Relaxed structures from a DFT study of the reaction O-H* + O-La(OH)2* → (O)2La(OH)* + H2O (condensation; following O-H* + LaCp3 → O-La(C5H5)2* + CpH and then O-La(C5H5)2* + H2O → O-La(C5H5)(OH)* + CpH and then O-La(C5H5)(OH)* + H2O → O-La(OH)2* + CpH; the grafted La is bonded to one O and two OH of the surface) on hydroxylated α-Al2O3(0001), with 15.3 bridging OH per nm²

They can include metastable forms, forms that only their symmetry keeps from distorting, and reference structures, such as a clean host or a free molecule. Many lattices were held, and may come from another functional. Learned potentials proposed many of the starting structures, and made any amorphous part.

A slab (49 Al, 22 H, 1 La and 86 O atoms), relaxed in r2SCAN+rVV10 with the first 35 atoms held:
158
Lattice="12.5758 0 0 -6.2879 10.891 0 0 0 22.5" pbc="T T F"
Al 0.001 0 6
Al 8.085 1.556 6
Al 3.594 3.112 6
Al -0.897 4.668 6
Al 7.187 6.224 6
Al 2.696 7.78 6
Al -1.796 9.335 6
O 11.002 0.59 6.137
O 1.299 1.069 6.137
O 3.871 1.453 6.137
O 6.511 2.146 6.137
O 9.383 2.625 6.137
O -0.621 3.009 6.137
O 2.019 3.702 6.137
O 4.892 4.181 6.137
O 7.464 4.565 6.137
O -2.472 5.258 6.137
O 0.401 5.737 6.137
O 2.972 6.121 6.137
O 5.612 6.814 6.137
O -4.091 7.293 6.137
O -1.519 7.677 6.137
O 1.121 8.369 6.137
O 3.994 8.848 6.137
O 6.565 9.233 6.137
O -3.37 9.925 6.137
O -0.498 10.404 6.137
O 2.074 10.788 6.137
Al 5.39 1.038 7.002
Al 0.899 2.594 7.002
Al 8.984 4.149 7.002
Al 4.492 5.705 7.002
Al 0.001 7.261 7.002
Al -4.49 8.817 7.002
Al 3.594 10.373 7.002
Al 2.696 0.519 7.278
Al 10.78 2.075 7.277
Al 6.289 3.632 7.279
Al 1.798 5.188 7.279
Al -2.694 6.743 7.279
Al 5.389 8.297 7.282
Al 0.9 9.853 7.28
O 4.278 0.063 8.278
O 6.789 0.557 8.279
O 9.6 0.932 8.277
O -0.216 1.621 8.269
O 2.298 2.115 8.27
O 5.11 2.488 8.275
O 7.87 3.18 8.281
O 10.378 3.674 8.275
O 0.613 4.045 8.271
O 3.382 4.735 8.274
O 5.891 5.224 8.279
O 8.699 5.602 8.28
O -1.12 6.293 8.276
O 1.397 6.781 8.279
O 4.207 7.152 8.283
O 6.972 7.845 8.281
O -3.093 8.34 8.285
O -0.286 8.712 8.281
O 2.481 9.4 8.28
O 4.992 9.892 8.276
O -4.771 10.263 8.279
Al 0.002 0.002 9.139
Al 8.091 1.555 9.149
Al 3.594 3.114 9.144
Al -0.898 4.67 9.144
Al 7.185 6.223 9.147
Al 2.693 7.773 9.162
Al -1.796 9.336 9.155
Al 5.395 1.037 9.603
Al 0.908 2.6 9.593
Al 8.983 4.151 9.607
Al 4.479 5.699 9.616
Al -0.003 7.263 9.61
Al -4.488 8.822 9.614
Al 3.592 10.362 9.606
O 1.104 0.952 10.439
O 3.879 1.662 10.443
O -0.633 3.213 10.433
O 2.216 3.607 10.436
O 8.369 0.124 10.462
O 11.183 0.468 10.464
O 6.707 2.031 10.462
O 9.199 2.521 10.463
O 4.708 4.069 10.47
O 7.469 4.791 10.47
O -2.297 5.141 10.477
O 0.19 5.635 10.451
O 2.968 6.327 10.483
O 5.796 6.695 10.465
O 8.301 7.191 10.475
O -1.52 7.895 10.477
O 1.306 8.265 10.455
O 3.805 8.733 10.466
O 6.559 9.443 10.461
O -3.182 9.819 10.49
O -0.682 10.302 10.472
Al 2.682 0.548 11.413
Al 10.774 2.069 11.378
Al 6.295 3.625 11.382
Al 1.764 5.18 11.429
Al -2.694 6.734 11.389
Al 5.376 8.283 11.39
Al 0.916 9.854 11.379
Al 8.076 1.576 11.719
Al 3.58 3.078 11.693
Al -0.884 4.65 11.702
Al 7.151 6.239 11.71
Al 2.664 7.773 11.741
Al -1.803 9.353 11.72
Al 6.269 10.872 11.695
H 0.388 2.11 12.201
O 5.142 2.627 12.533
O 6.965 0.444 12.619
H 4.841 0.626 12.623
O 9.626 1.11 12.58
O -0.334 1.564 12.566
O 2.45 1.993 12.559
O 7.675 3.097 12.629
O -2.011 3.535 12.624
O 0.62 4.24 12.552
O 6.04 5.099 12.615
O 8.674 5.816 12.64
O -1.314 6.174 12.632
O 1.577 6.647 12.623
O 4.217 7.305 12.562
O 6.759 7.764 12.628
H 7.494 8.404 12.645
O -0.252 8.891 12.574
O 2.283 9.32 12.619
O 5.139 9.778 12.612
H 3.05 9.92 12.643
O -4.771 10.426 12.577
H 8.437 3.701 12.671
O 3.165 4.57 12.69
H 0.658 6.943 12.718
O -2.898 8.219 12.651
O -2.189 10.882 12.667
H 3.893 5.215 12.762
H 7.401 0.14 13.421
H 6.481 4.796 13.415
H -1.705 5.834 13.443
H 8.651 6.334 13.449
H -2.376 7.95 13.413
H 5.535 9.479 13.436
H 9.766 1.45 13.466
H 5.322 2.812 13.454
H -1.591 3.303 13.47
H 4.338 7.55 13.481
H -0.092 9.216 13.461
H -4.647 10.776 13.464
H 3.402 0.59 14.127
La 1.465 3.151 14.215
O 2.94 0.903 14.96
O -0.449 3.212 15.364
H 3.196 0.293 15.658
H -1.223 3.115 15.921

A slab (49 Al, 20 H, 1 La and 85 O atoms), relaxed in r2SCAN+rVV10 with the first 35 atoms held:
155
Lattice="12.5758 0 0 -6.2879 10.891 0 0 0 22.5" pbc="T T F"
Al 0.001 0 6
Al 8.085 1.556 6
Al 3.594 3.112 6
Al -0.897 4.668 6
Al 7.187 6.224 6
Al 2.696 7.78 6
Al -1.796 9.335 6
O 11.002 0.59 6.137
O 1.299 1.069 6.137
O 3.871 1.453 6.137
O 6.511 2.146 6.137
O 9.383 2.625 6.137
O -0.621 3.009 6.137
O 2.019 3.702 6.137
O 4.892 4.181 6.137
O 7.464 4.565 6.137
O -2.472 5.258 6.137
O 0.401 5.737 6.137
O 2.972 6.121 6.137
O 5.612 6.814 6.137
O -4.091 7.293 6.137
O -1.519 7.677 6.137
O 1.121 8.369 6.137
O 3.994 8.848 6.137
O 6.565 9.233 6.137
O -3.37 9.925 6.137
O -0.498 10.404 6.137
O 2.074 10.788 6.137
Al 5.39 1.038 7.002
Al 0.899 2.594 7.002
Al 8.984 4.149 7.002
Al 4.492 5.705 7.002
Al 0.001 7.261 7.002
Al -4.49 8.817 7.002
Al 3.594 10.373 7.002
Al 2.696 0.519 7.28
Al 10.78 2.074 7.277
Al 6.288 3.631 7.279
Al 1.798 5.188 7.279
Al -2.694 6.743 7.277
Al 5.39 8.297 7.281
Al 0.899 9.854 7.279
O 4.277 0.067 8.278
O 6.79 0.559 8.276
O 9.601 0.932 8.277
O -0.213 1.62 8.274
O 2.297 2.115 8.276
O 5.108 2.488 8.28
O 7.87 3.179 8.281
O 10.379 3.673 8.273
O 0.616 4.044 8.272
O 3.38 4.733 8.278
O 5.89 5.224 8.279
O 8.698 5.6 8.278
O -1.12 6.291 8.272
O 1.398 6.782 8.277
O 4.207 7.152 8.282
O 6.971 7.846 8.281
O -3.094 8.338 8.279
O -0.286 8.711 8.277
O 2.482 9.401 8.28
O 4.993 9.893 8.278
O -4.772 10.265 8.279
Al 0.005 0.001 9.146
Al 8.089 1.553 9.149
Al -0.897 4.67 9.136
Al 7.186 6.224 9.146
Al 3.595 3.112 9.152
Al 2.694 7.775 9.16
Al -1.799 9.338 9.152
Al 5.391 1.035 9.609
Al 0.908 2.594 9.598
Al 8.98 4.15 9.604
Al 4.481 5.697 9.614
Al -0.004 7.268 9.605
Al -4.486 8.823 9.613
Al 3.594 10.364 9.605
O -0.634 3.217 10.433
O 0.188 5.638 10.444
O 8.372 0.125 10.462
O 11.186 0.469 10.467
O 1.112 0.958 10.461
O 3.871 1.666 10.459
O 6.707 2.03 10.462
O 9.2 2.522 10.463
O 2.211 3.601 10.455
O 4.704 4.069 10.473
O 7.467 4.789 10.468
O -2.3 5.143 10.472
O 2.969 6.329 10.478
O 5.795 6.695 10.464
O 8.298 7.188 10.469
O -1.519 7.892 10.47
O 1.308 8.265 10.454
O 3.807 8.734 10.465
O 6.562 9.447 10.465
O -3.181 9.813 10.474
O -0.674 10.296 10.457
Al 2.701 0.535 11.448
Al 10.776 2.069 11.375
Al 6.294 3.625 11.381
Al 1.765 5.194 11.404
Al -2.698 6.74 11.386
Al 5.379 8.284 11.388
Al 0.914 9.856 11.378
Al 8.075 1.575 11.718
Al 3.58 3.07 11.711
Al -0.9 4.66 11.686
Al 7.151 6.237 11.707
Al 2.667 7.78 11.738
Al -1.799 9.351 11.71
Al 6.271 10.876 11.705
H 0.404 2.089 12.232
O 5.148 2.632 12.534
O 0.608 4.265 12.54
O 6.969 0.441 12.621
O 9.628 1.112 12.577
O -0.341 1.566 12.577
O 2.463 1.996 12.643
O 7.676 3.097 12.63
O -2.014 3.54 12.621
O 6.04 5.1 12.613
O 8.672 5.811 12.637
O -1.317 6.178 12.624
O 1.576 6.65 12.616
O 4.217 7.304 12.561
O 6.761 7.763 12.624
O -2.914 8.214 12.625
H 7.5 8.398 12.638
O -0.249 8.886 12.569
O 2.287 9.323 12.618
O 5.14 9.775 12.614
H 3.054 9.922 12.638
O -4.771 10.417 12.578
O -2.208 10.847 12.633
H 4.797 0.609 12.683
H 8.435 3.704 12.672
O 3.167 4.589 12.68
H 3.894 5.237 12.743
H 0.66 6.958 12.705
H 7.417 0.126 13.413
H 6.479 4.796 13.413
H -1.713 5.851 13.437
H 8.645 6.331 13.445
H -2.437 7.986 13.428
H 5.54 9.478 13.436
H 9.766 1.442 13.467
H 5.364 2.778 13.454
H -1.594 3.297 13.461
H 4.338 7.557 13.477
H -0.119 9.229 13.454
H -4.55 10.744 13.452
La 1.473 3.286 14.196
O -0.369 3.216 15.435
H -1.147 3.05 15.97

A slab (49 Al, 20 H, 1 La and 85 O atoms), relaxed in r2SCAN+rVV10 with the first 35 atoms held:
155
Lattice="12.5758 0 0 -6.2879 10.891 0 0 0 22.5" pbc="T T F"
Al 0.001 0 6
Al 8.085 1.556 6
Al 3.594 3.112 6
Al -0.897 4.668 6
Al 7.187 6.224 6
Al 2.696 7.78 6
Al -1.796 9.335 6
O 11.002 0.59 6.137
O 1.299 1.069 6.137
O 3.871 1.453 6.137
O 6.511 2.146 6.137
O 9.383 2.625 6.137
O -0.621 3.009 6.137
O 2.019 3.702 6.137
O 4.892 4.181 6.137
O 7.464 4.565 6.137
O -2.472 5.258 6.137
O 0.401 5.737 6.137
O 2.972 6.121 6.137
O 5.612 6.814 6.137
O -4.091 7.293 6.137
O -1.519 7.677 6.137
O 1.121 8.369 6.137
O 3.994 8.848 6.137
O 6.565 9.233 6.137
O -3.37 9.925 6.137
O -0.498 10.404 6.137
O 2.074 10.788 6.137
Al 5.39 1.038 7.002
Al 0.899 2.594 7.002
Al 8.984 4.149 7.002
Al 4.492 5.705 7.002
Al 0.001 7.261 7.002
Al -4.49 8.817 7.002
Al 3.594 10.373 7.002
Al 2.695 0.519 7.279
Al 10.78 2.073 7.278
Al 6.288 3.631 7.278
Al 1.798 5.187 7.278
Al -2.694 6.743 7.278
Al 5.389 8.298 7.281
Al 0.9 9.855 7.279
O 4.277 0.068 8.281
O 6.788 0.561 8.277
O 9.6 0.933 8.276
O -0.213 1.618 8.278
O 2.296 2.111 8.272
O 5.108 2.486 8.275
O 7.868 3.18 8.281
O 10.378 3.672 8.276
O 0.612 4.046 8.275
O 3.378 4.733 8.275
O 5.892 5.227 8.274
O 8.701 5.6 8.278
O -1.117 6.29 8.281
O 1.394 6.783 8.279
O 4.207 7.153 8.279
O 6.973 7.848 8.279
O -3.089 8.339 8.279
O -0.284 8.711 8.279
O 2.479 9.401 8.279
O 4.992 9.893 8.277
O -4.771 10.266 8.28
Al 8.088 1.555 9.149
Al 3.595 3.107 9.145
Al -0.902 4.666 9.145
Al 7.186 6.224 9.14
Al -1.795 9.339 9.149
Al 2.695 7.78 9.16
Al -6.285 10.885 9.157
Al 5.389 1.043 9.612
Al 0.896 2.582 9.601
Al 8.98 4.152 9.607
Al 4.485 5.706 9.608
Al 0.002 7.268 9.602
Al -4.49 8.825 9.611
Al 3.594 10.368 9.607
O -0.631 3.224 10.442
O 2.201 3.583 10.439
O 4.711 4.074 10.448
O 8.365 0.129 10.454
O 11.189 0.474 10.462
O 1.116 0.962 10.471
O 3.87 1.681 10.464
O 6.695 2.04 10.471
O 9.194 2.523 10.46
O 7.471 4.796 10.469
O -2.292 5.141 10.482
O 0.196 5.639 10.467
O 2.953 6.338 10.453
O 5.8 6.703 10.458
O 8.313 7.191 10.458
O -1.508 7.893 10.474
O 1.307 8.255 10.469
O 3.806 8.738 10.459
O 6.566 9.457 10.465
O -3.176 9.812 10.472
O -0.673 10.298 10.462
Al 1.781 5.162 11.341
Al 2.705 0.528 11.406
Al 10.775 2.064 11.367
Al 6.285 3.642 11.396
Al -2.686 6.745 11.373
Al 5.384 8.295 11.407
Al 0.926 9.855 11.375
Al 12.556 0.011 11.731
Al 8.059 1.587 11.718
Al 3.583 3.163 11.708
Al -0.874 4.648 11.712
Al 7.173 6.253 11.692
Al 2.709 7.776 11.741
Al -1.794 9.361 11.712
O 6.955 0.439 12.612
O 9.602 1.108 12.558
O -0.422 1.548 12.617
O 2.456 2.024 12.614
H 0.329 2.171 12.615
O 5.113 2.675 12.566
O 7.656 3.107 12.63
O -2.032 3.544 12.623
O 0.601 4.249 12.624
O 3.162 4.681 12.568
O 6.035 5.145 12.588
H 4.434 6.402 12.641
O 4.235 7.354 12.604
O 6.793 7.778 12.602
O -2.896 8.221 12.628
H 7.517 8.427 12.613
O -0.249 8.882 12.583
O 2.289 9.318 12.607
O 5.121 9.777 12.586
H 3.061 9.911 12.638
O -4.759 10.443 12.574
O -2.204 10.876 12.625
H 4.819 0.622 12.656
H 8.414 3.712 12.686
O 8.68 5.832 12.65
O -1.342 6.157 12.668
O 1.55 6.68 12.657
H 0.657 7.074 12.656
H -1.902 5.764 13.347
H 7.396 0.152 13.417
H -1.555 3.179 13.376
H 6.391 4.88 13.44
H 8.61 6.41 13.417
H -2.391 7.964 13.405
H 5.373 9.418 13.441
H 9.768 1.378 13.462
H 2.791 1.824 13.499
H 5.234 2.925 13.484
H -0.123 9.271 13.451
H -4.601 10.708 13.481
La 1.914 4.713 14.301
O 2.793 3.039 15.468
H 3.162 2.363 16.037

A slab (49 Al, 20 H, 1 La and 85 O atoms), relaxed in r2SCAN+rVV10 with the first 35 atoms held:
155
Lattice="12.5758 0 0 -6.2879 10.891 0 0 0 22.5" pbc="T T F"
Al 0.001 0 6
Al 8.085 1.556 6
Al 3.594 3.112 6
Al -0.897 4.668 6
Al 7.187 6.224 6
Al 2.696 7.78 6
Al -1.796 9.335 6
O 11.002 0.59 6.137
O 1.299 1.069 6.137
O 3.871 1.453 6.137
O 6.511 2.146 6.137
O 9.383 2.625 6.137
O -0.621 3.009 6.137
O 2.019 3.702 6.137
O 4.892 4.181 6.137
O 7.464 4.565 6.137
O -2.472 5.258 6.137
O 0.401 5.737 6.137
O 2.972 6.121 6.137
O 5.612 6.814 6.137
O -4.091 7.293 6.137
O -1.519 7.677 6.137
O 1.121 8.369 6.137
O 3.994 8.848 6.137
O 6.565 9.233 6.137
O -3.37 9.925 6.137
O -0.498 10.404 6.137
O 2.074 10.788 6.137
Al 5.39 1.038 7.002
Al 0.899 2.594 7.002
Al 8.984 4.149 7.002
Al 4.492 5.705 7.002
Al 0.001 7.261 7.002
Al -4.49 8.817 7.002
Al 3.594 10.373 7.002
Al 2.695 0.52 7.279
Al 10.78 2.073 7.278
Al 6.288 3.631 7.279
Al 1.799 5.187 7.277
Al -2.694 6.744 7.277
Al 5.389 8.298 7.281
Al 0.9 9.855 7.279
O 4.276 0.069 8.284
O 6.788 0.561 8.278
O 9.601 0.933 8.276
O -0.213 1.615 8.277
O 2.298 2.11 8.275
O 5.107 2.487 8.281
O 7.869 3.18 8.279
O 10.378 3.673 8.272
O 0.615 4.041 8.271
O 3.377 4.731 8.28
O 5.891 5.227 8.276
O 8.701 5.601 8.276
O -1.118 6.292 8.274
O 1.396 6.785 8.273
O 4.207 7.154 8.279
O 6.973 7.847 8.28
O -3.091 8.341 8.278
O -0.284 8.712 8.279
O 2.478 9.403 8.28
O 4.991 9.892 8.277
O -4.772 10.267 8.282
Al 8.089 1.556 9.149
Al -0.898 4.667 9.135
Al 7.188 6.224 9.144
Al -1.795 9.337 9.149
Al 3.595 3.106 9.157
Al 2.693 7.781 9.158
Al 6.288 10.882 9.156
Al 5.389 1.044 9.612
Al 0.89 2.582 9.598
Al 8.984 4.154 9.606
Al 4.486 5.71 9.609
Al -0.003 7.266 9.602
Al -4.491 8.82 9.612
Al 3.593 10.368 9.609
O -0.64 3.217 10.43
O 2.204 3.567 10.449
O 0.206 5.628 10.435
O 8.364 0.129 10.456
O 11.19 0.473 10.465
O 1.117 0.969 10.475
O 3.875 1.686 10.481
O 6.695 2.041 10.469
O 9.193 2.523 10.459
O 4.706 4.082 10.46
O 7.472 4.797 10.462
O -2.286 5.151 10.468
O 2.951 6.339 10.45
O 5.801 6.704 10.462
O 8.315 7.191 10.463
O -1.516 7.898 10.471
O 1.303 8.254 10.469
O 3.803 8.738 10.461
O 6.567 9.458 10.468
O -3.178 9.815 10.472
O -0.677 10.3 10.465
Al 1.787 5.153 11.32
Al 2.704 0.529 11.377
Al 10.774 2.064 11.377
Al 6.291 3.648 11.381
Al -2.681 6.737 11.402
Al 5.381 8.291 11.412
Al 0.922 9.856 11.375
Al 12.555 0.01 11.731
Al 8.06 1.588 11.717
Al 3.578 3.195 11.747
Al -0.901 4.649 11.689
Al 7.181 6.261 11.699
Al 2.7 7.774 11.74
Al -1.797 9.351 11.712
O 6.949 0.446 12.612
H 4.871 0.585 12.621
O 9.598 1.104 12.563
O -0.424 1.543 12.623
H 0.301 2.192 12.618
O 5.125 2.685 12.574
O 7.66 3.111 12.627
O 10.526 3.546 12.594
O 0.592 4.219 12.557
O 3.119 4.694 12.602
O 6.05 5.143 12.595
O 8.699 5.799 12.608
O -1.267 6.197 12.583
O 1.515 6.678 12.645
H 0.61 7.056 12.613
O 4.222 7.352 12.605
O 6.789 7.778 12.611
O -2.913 8.226 12.626
H 7.524 8.414 12.624
O -0.252 8.89 12.578
O 2.28 9.316 12.609
O 5.124 9.775 12.591
H 3.055 9.906 12.644
O -4.751 10.459 12.571
O -2.192 10.883 12.627
O 2.514 2.016 12.718
H 8.422 3.716 12.663
H 4.392 6.395 12.655
H 7.387 0.151 13.416
H 3.089 1.573 13.355
H -1.637 3.29 13.424
H 6.454 4.876 13.426
H 5.379 9.41 13.442
H 9.772 1.385 13.461
H 5.344 2.968 13.462
H -1.343 6.024 13.531
H 8.725 6.228 13.466
H -2.486 8.009 13.458
H -0.11 9.23 13.463
H -4.624 10.753 13.473
La 1.66 4.835 14.287
O -0.219 5.41 15.382
H -0.943 5.629 15.973

A slab (49 Al, 20 H, 1 La and 85 O atoms), relaxed in r2SCAN+rVV10 with the first 35 atoms held:
155
Lattice="12.5758 0 0 -6.2879 10.891 0 0 0 22.5" pbc="T T F"
Al 0.001 0 6
Al 8.085 1.556 6
Al 3.594 3.112 6
Al -0.897 4.668 6
Al 7.187 6.224 6
Al 2.696 7.78 6
Al -1.796 9.335 6
O 11.002 0.59 6.137
O 1.299 1.069 6.137
O 3.871 1.453 6.137
O 6.511 2.146 6.137
O 9.383 2.625 6.137
O -0.621 3.009 6.137
O 2.019 3.702 6.137
O 4.892 4.181 6.137
O 7.464 4.565 6.137
O -2.472 5.258 6.137
O 0.401 5.737 6.137
O 2.972 6.121 6.137
O 5.612 6.814 6.137
O -4.091 7.293 6.137
O -1.519 7.677 6.137
O 1.121 8.369 6.137
O 3.994 8.848 6.137
O 6.565 9.233 6.137
O -3.37 9.925 6.137
O -0.498 10.404 6.137
O 2.074 10.788 6.137
Al 5.39 1.038 7.002
Al 0.899 2.594 7.002
Al 8.984 4.149 7.002
Al 4.492 5.705 7.002
Al 0.001 7.261 7.002
Al -4.49 8.817 7.002
Al 3.594 10.373 7.002
Al 2.696 0.519 7.28
Al 10.781 2.074 7.277
Al 6.289 3.631 7.279
Al 1.798 5.188 7.279
Al -2.694 6.743 7.278
Al 5.39 8.298 7.281
Al 0.899 9.854 7.279
O 4.277 0.067 8.278
O 6.79 0.558 8.274
O 9.601 0.932 8.276
O -0.213 1.621 8.275
O 2.297 2.116 8.276
O 5.108 2.487 8.278
O 7.87 3.179 8.279
O 10.379 3.673 8.274
O 0.616 4.044 8.274
O 3.38 4.734 8.277
O 5.891 5.225 8.279
O 8.699 5.601 8.278
O -1.119 6.29 8.275
O 1.397 6.781 8.278
O 4.207 7.152 8.282
O 6.971 7.847 8.28
O -3.093 8.339 8.28
O -0.286 8.71 8.277
O 2.482 9.4 8.279
O 4.993 9.893 8.277
O -4.772 10.266 8.279
Al 0.005 0.001 9.147
Al 8.088 1.553 9.146
Al 3.594 3.112 9.149
Al -0.898 4.669 9.14
Al 7.186 6.226 9.145
Al 2.694 7.775 9.16
Al -1.799 9.338 9.152
Al 5.39 1.035 9.608
Al 0.908 2.594 9.602
Al 8.981 4.151 9.604
Al 4.482 5.699 9.613
Al -0.004 7.266 9.606
Al -4.485 8.825 9.614
Al 3.593 10.363 9.604
O -0.633 3.218 10.437
O 8.37 0.123 10.459
O 11.186 0.469 10.462
O 1.112 0.961 10.465
O 3.871 1.666 10.457
O 6.707 2.031 10.458
O 9.198 2.52 10.46
O 2.211 3.602 10.457
O 4.708 4.068 10.468
O 7.469 4.791 10.467
O -2.298 5.141 10.475
O 0.19 5.637 10.452
O 2.968 6.329 10.478
O 5.795 6.697 10.463
O 8.299 7.189 10.468
O -1.519 7.892 10.47
O 1.307 8.263 10.454
O 3.807 8.734 10.465
O 6.564 9.45 10.466
O -3.182 9.815 10.476
O -0.674 10.296 10.456
Al 10.772 2.065 11.367
Al 6.298 3.628 11.377
Al 1.763 5.191 11.409
Al -2.697 6.739 11.385
Al 5.381 8.289 11.388
Al 0.913 9.854 11.376
Al 2.701 0.539 11.455
Al 8.071 1.574 11.715
Al 3.589 3.072 11.703
Al -0.892 4.656 11.696
Al 7.152 6.241 11.705
Al 2.668 7.779 11.737
Al -1.8 9.35 11.71
Al 6.272 10.886 11.707
H 0.37 2.129 12.295
O 5.154 2.636 12.527
O 6.965 0.441 12.619
O 9.621 1.106 12.567
O -0.37 1.566 12.582
O 7.674 3.097 12.627
O -2.026 3.541 12.617
O 0.608 4.256 12.568
O 6.039 5.104 12.608
O 8.672 5.815 12.639
O -1.319 6.177 12.626
O 1.578 6.649 12.621
O 4.219 7.306 12.561
O 6.762 7.766 12.624
O -2.916 8.215 12.624
H 7.501 8.401 12.641
O -0.25 8.884 12.568
O 2.286 9.323 12.616
O 5.14 9.779 12.611
H 3.052 9.922 12.634
O -4.773 10.432 12.588
O -2.205 10.847 12.632
H 4.804 0.605 12.678
O 2.479 2.006 12.653
H 8.436 3.701 12.672
O 3.19 4.605 12.661
H 3.92 5.253 12.708
H 0.663 6.959 12.71
H 7.413 0.126 13.41
H 5.386 2.748 13.447
H -1.604 3.247 13.434
H 6.472 4.8 13.412
H -1.739 5.855 13.43
H 8.637 6.346 13.441
H -2.444 7.994 13.432
H 5.539 9.488 13.437
H 9.764 1.408 13.466
H 4.34 7.56 13.476
H -0.121 9.227 13.453
H -4.575 10.778 13.46
La 1.595 3.338 14.227
O 0.005 2.998 15.715
H -0.701 2.721 16.3

A slab (49 Al, 20 H, 1 La and 85 O atoms), relaxed in r2SCAN+rVV10 with the first 35 atoms held:
155
Lattice="12.5758 0 0 -6.2879 10.891 0 0 0 22.5" pbc="T T F"
Al 0.001 0 6
Al 8.085 1.556 6
Al 3.594 3.112 6
Al -0.897 4.668 6
Al 7.187 6.224 6
Al 2.696 7.78 6
Al -1.796 9.335 6
O 11.002 0.59 6.137
O 1.299 1.069 6.137
O 3.871 1.453 6.137
O 6.511 2.146 6.137
O 9.383 2.625 6.137
O -0.621 3.009 6.137
O 2.019 3.702 6.137
O 4.892 4.181 6.137
O 7.464 4.565 6.137
O -2.472 5.258 6.137
O 0.401 5.737 6.137
O 2.972 6.121 6.137
O 5.612 6.814 6.137
O -4.091 7.293 6.137
O -1.519 7.677 6.137
O 1.121 8.369 6.137
O 3.994 8.848 6.137
O 6.565 9.233 6.137
O -3.37 9.925 6.137
O -0.498 10.404 6.137
O 2.074 10.788 6.137
Al 5.39 1.038 7.002
Al 0.899 2.594 7.002
Al 8.984 4.149 7.002
Al 4.492 5.705 7.002
Al 0.001 7.261 7.002
Al -4.49 8.817 7.002
Al 3.594 10.373 7.002
Al 2.693 0.522 7.278
Al 10.782 2.074 7.28
Al 6.289 3.631 7.277
Al 1.796 5.188 7.282
Al -2.693 6.74 7.276
Al 5.388 8.299 7.279
Al 0.902 9.853 7.278
O 4.274 0.068 8.28
O 6.79 0.559 8.275
O 9.604 0.929 8.272
O -0.211 1.623 8.278
O 2.298 2.117 8.28
O 5.107 2.487 8.276
O 7.871 3.177 8.278
O 10.38 3.675 8.272
O 0.619 4.046 8.281
O 3.375 4.733 8.281
O 5.889 5.225 8.272
O 8.697 5.602 8.274
O -1.119 6.295 8.276
O 1.395 6.783 8.276
O 4.206 7.152 8.28
O 6.972 7.846 8.279
O -3.095 8.339 8.282
O -0.288 8.71 8.276
O 2.483 9.4 8.276
O 4.997 9.889 8.276
O -4.773 10.267 8.284
Al 8.099 1.552 9.148
Al 3.59 3.113 9.147
Al -0.896 4.671 9.147
Al 7.183 6.218 9.135
Al -1.793 9.335 9.139
Al -0.002 0.005 9.157
Al 2.691 7.775 9.161
Al 5.399 1.042 9.596
Al 0.893 2.609 9.626
Al 8.992 4.138 9.604
Al 4.469 5.71 9.612
Al 0 7.259 9.611
Al -4.496 8.819 9.6
Al 3.6 10.366 9.606
O -0.645 3.229 10.443
O 1.303 8.274 10.445
O -0.678 10.297 10.45
O 8.369 0.122 10.452
O 11.198 0.46 10.455
O 1.125 0.971 10.468
O 3.882 1.684 10.457
O 6.704 2.03 10.456
O 9.204 2.508 10.458
O 2.209 3.585 10.499
O 4.721 4.078 10.452
O 7.471 4.787 10.456
O -2.302 5.158 10.458
O 0.189 5.641 10.46
O 2.96 6.338 10.476
O 5.796 6.696 10.456
O 8.292 7.193 10.472
O -1.53 7.899 10.48
O 3.81 8.736 10.462
O 6.58 9.447 10.478
O -3.185 9.814 10.474
Al 2.707 0.535 11.338
Al 10.8 2.049 11.418
Al 6.31 3.618 11.37
Al -2.71 6.733 11.37
Al 5.384 8.289 11.387
Al 0.921 9.856 11.368
Al 1.761 5.201 11.489
Al -0.004 0.011 11.738
Al 8.077 1.575 11.713
Al 3.62 3.176 11.702
Al -0.905 4.67 11.697
Al 7.137 6.209 11.69
Al 2.672 7.788 11.734
Al -1.783 9.355 11.695
O 5.152 2.652 12.546
O 4.124 0.002 12.601
O 6.937 0.446 12.593
H 4.92 0.568 12.586
O 9.588 1.088 12.58
O -0.443 1.497 12.602
O 7.681 3.101 12.615
O 10.516 3.561 12.578
H 8.459 3.687 12.627
O 0.585 4.301 12.601
O 6.044 5.084 12.605
O 8.671 5.819 12.617
O -1.345 6.221 12.608
O 1.568 6.694 12.62
O 4.223 7.306 12.553
O 6.758 7.717 12.64
H 7.579 8.222 12.603
O -2.984 8.295 12.634
O -0.26 8.889 12.569
O 2.282 9.336 12.607
O 5.173 9.742 12.609
H 3.03 9.959 12.63
O 2.603 2.007 12.7
O 3.173 4.639 12.652
H 3.87 5.313 12.726
H 0.653 7.001 12.708
O -4.721 10.598 12.652
H -4.298 9.767 12.896
H 3.193 1.465 13.254
H 7.355 0.161 13.411
H 5.325 2.941 13.442
H 6.488 4.789 13.405
H 5.541 9.456 13.449
H 9.802 1.363 13.475
H -1.965 3.43 13.547
H -1.686 5.914 13.454
H 8.639 6.268 13.465
H 4.328 7.534 13.478
H -2.547 8.058 13.459
H -0.1 9.204 13.46
La 0.617 2.72 14.028
O -1.285 3.184 15.208
H 10.606 3.288 15.87
